Computed values

SCAN run on Mn2Co3Sn in P-3m1 finished: net magnetic moment = 1.55 μB per atom